DFT results

Task: estimate the G0W0@r²SCAN (with r²SCAN's spin-orbit coupling added) result for HgRaTe<sub>2</sub> in I4/mcm.
Answer: theoretical lowest direct energy gap at the G0W0 level including spin–orbit interaction 1.53 eV and theoretical energy difference between the lowest direct and fundamental quasiparticle gaps (G₀W₀ including spin–orbit coupling) 0.45 eV

Task: estimate the G0W0@r²SCAN (with r²SCAN's spin-orbit coupling added) result for 2H-molybdenum ditelluride.
Answer: theoretical lowest direct energy gap at the G0W0 level including spin–orbit interaction 1.20 eV and theoretical energy difference between the lowest direct and fundamental quasiparticle gaps (G₀W₀ including spin–orbit coupling) 0.13 eV

Task: estimate the G0W0@r²SCAN (with r²SCAN's spin-orbit coupling added) result for tricadmium silicate in P4<sub>2</sub>/mcm.
Answer: theoretical lowest direct energy gap at the G0W0 level including spin–orbit interaction 2.38 eV and theoretical energy difference between the lowest direct and fundamental quasiparticle gaps (G₀W₀ including spin–orbit coupling) 0.63 eV

Q: What does G0W0@r²SCAN give for alpha-LiAlO2 in R-3m?
A: The theoretical lowest direct energy gap at the G0W0 level including spin–orbit interaction is 10.21 eV and the theoretical energy difference between the lowest direct and fundamental quasiparticle gaps (G₀W₀ including spin–orbit coupling) is 0.11 eV.

Task: estimate the G0W0@r²SCAN (with r²SCAN's spin-orbit coupling added) result for Br<sub>2</sub>Cl<sub>4</sub>K<sub>2</sub>PbSn in P2<sub>1</sub>/c.
Answer: theoretical lowest direct energy gap at the G0W0 level including spin–orbit interaction 3.17 eV and theoretical energy difference between the lowest direct and fundamental quasiparticle gaps (G₀W₀ including spin–orbit coupling) 0.00 eV

Q: What does G0W0@r²SCAN give for beta-silicon nitride in P6<sub>3</sub>/m?
A: The theoretical lowest direct energy gap at the G0W0 level including spin–orbit interaction is 6.98 eV and the theoretical energy difference between the lowest direct and fundamental quasiparticle gaps (G₀W₀ including spin–orbit coupling) is 0.23 eV.

Task: estimate the G0W0@r²SCAN (with r²SCAN's spin-orbit coupling added) result for Ag<sub>2</sub>HgS<sub>4</sub>Si in I-42m.
Answer: theoretical lowest direct energy gap at the G0W0 level including spin–orbit interaction 1.72 eV and theoretical energy difference between the lowest direct and fundamental quasiparticle gaps (G₀W₀ including spin–orbit coupling) 0.15 eV

Q: What does G0W0@r²SCAN (with r²SCAN's spin-orbit coupling added) give for Be<sub>7</sub>H<sub>4</sub>Te<sub>5</sub> in P3?
A: The theoretical lowest direct energy gap at the G0W0 level including spin–orbit interaction is 4.28 eV and the theoretical energy difference between the lowest direct and fundamental quasiparticle gaps (G₀W₀ including spin–orbit coupling) is 1.06 eV.